DFT results

Compound, Symmetry, Theory, Remark, Enthalpy of formation [eV atom⁻¹]
Ta2SiGe3, "P3m1, trigonal", PET-MAD-S 1.6 (machine-learned potential), doubtful: it relaxed to a cell whose proportions differ from the given one's by over 8%, 0.73
CuAs3O8, "C2/m, monoclinic", SevenNet-0 (machine-learned potential), -, -1.01